First-principles data

[DFT (PBEsol)] CaRhAl₁₁ [P-1, #2], neutral point defect V_{Al} (next to 8 Al and 2 Rh), 26-atom cell: D(E) averaged from about 0.4 eV below to about 0.4 eV above EF = 0.374 states/eV per atom
[DFT (PBEsol)] Ta₄AuSiC₂ [P-6m2, #187], neutral point defect V_{C}, 32-atom cell: D(E) averaged from about 0.4 eV below to about 0.4 eV above EF = 0.478 states/eV per atom
[MS-B86bl] Ru3Al2B2 [Cmmm], Ga substituting for Al, 1 in 10: D(E) averaged from about 0.4 eV below to about 0.4 eV above EF = 0.395 states/eV per atom
[BLYP] Ti₃Pt₂NiAl₃ [P-62m, #189]: D(E) averaged from about 0.4 eV below to about 0.4 eV above EF = 0.775 states/eV per atom
[r2SCAN meta-GGA] URuSb [P-62m, #189], point defect Pt_{Ru} (next to 3 Sb and 6 U), 1 in 9: D(E) averaged from about 0.4 eV below to about 0.4 eV above EF = 0.873 states/eV per atom, near-EF spin polarization = 68.43 %, net μ_spin per cell = 21.27 μ_B, largest on-site spin moment = 2.360 μ_B
[BEEF-vdW] NbRuIr₂ [P4/mmm, #123], point defect Co_{Ir}, 1 in 16: D(E) averaged from about 0.4 eV below to about 0.4 eV above EF = 0.733 states/eV per atom
[OFR2] Zr₅C₄N [Immm, #71]: D(E) averaged from about 0.4 eV below to about 0.4 eV above EF = 0.173 states/eV per atom
[AM05] CaMgLa2 [P4/mmm]: D(E) averaged from about 0.4 eV below to about 0.4 eV above EF = 1.278 states/eV per atom
[HSE06 hybrid DFT] L21 TiCu₂Al, point defect Si_{Al}, 1 in 8: D(E) averaged from about 0.4 eV below to about 0.4 eV above EF = 0.342 states/eV per atom
[MS-B86bl] Zr2Mo3Ir [P63/mmc]: D(E) averaged from about 0.4 eV below to about 0.4 eV above EF = 0.804 states/eV per atom
[r2SCAN meta-GGA] TaW₂Mo [P4/mmm, #123], point defect Sc_{Ta}, 1 in 8: D(E) averaged from about 0.4 eV below to about 0.4 eV above EF = 0.442 states/eV per atom
[MS2] Pd₆AuSn [P-6m2, #187]: D(E) averaged from about 0.4 eV below to about 0.4 eV above EF = 0.944 states/eV per atom
[HSE06 hybrid DFT] TiHf₂NbO₈ [Pmm2, #25]: D(E) averaged from about 0.4 eV below to about 0.4 eV above EF = 0.098 states/eV per atom
[r²SCAN+rVV10] dinickel silicide [P-62m, #189], point defect Al_{Si} (11-fold site), 1 in 9: D(E) averaged from about 0.4 eV below to about 0.4 eV above EF = 0.453 states/eV per atom
[optB88-vdW] Ti₄Co₇Ge₆ [Im-3m, #229]: D(E) averaged from about 0.4 eV below to about 0.4 eV above EF = 0.801 states/eV per atom
[DFT-LDA] MnIr₂Co [P4/mmm, #123] (remark: doubtful): D(E) averaged from about 0.4 eV below to about 0.4 eV above EF = 1.228 states/eV per atom, near-EF spin polarization = 43.24 %, largest on-site spin moment = 2.649 μ_B
[HISS] IrIn2O6 [Pnnm], neutral O vacancy (next to 1 Ir), 36-atom cell (remark: doubtful: the run may have ended in a false, metastable or unconverged electronic or spin state): D(E) averaged from about 0.4 eV below to about 0.4 eV above EF = 0.187 states/eV per atom
[r2SCAN meta-GGA] Ga₃B₂P₃Sb₂ [R3m, #160]: D(E) averaged from about 0.4 eV below to about 0.4 eV above EF = 0.111 states/eV per atom
[r2SCAN meta-GGA] Sc6Ge2PS3 [P-1], O substituting for S (site 1 of 2), 1 in 9: D(E) averaged from about 0.4 eV below to about 0.4 eV above EF = 0.240 states/eV per atom
[r2SCAN meta-GGA] Nb₃CN₂ [R32, #155], point defect Sb_{Nb} (site 1 of 2), 1 in 24: D(E) averaged from about 0.4 eV below to about 0.4 eV above EF = 0.355 states/eV per atom
[optB86b-vdW] Pt₃SSe₂Te₃ [Cm, #8], neutral point defect Se_{Te} (site 1 of 3), 27-atom cell: D(E) averaged from about 0.4 eV below to about 0.4 eV above EF = 0.317 states/eV per atom
[optB88-vdW] Sr₅BiAs₂ [I4/mcm, #140], neutral point defect V_{As}, 32-atom cell: D(E) averaged from about 0.4 eV below to about 0.4 eV above EF = 0.346 states/eV per atom
[r2SCAN meta-GGA] ZrNi₆Al [P4/mmm, #123]: D(E) averaged from about 0.4 eV below to about 0.4 eV above EF = 0.696 states/eV per atom
[optB88-vdW] V₂PdAgS₄ [P-3m1, #164]: D(E) averaged from about 0.4 eV below to about 0.4 eV above EF = 0.443 states/eV per atom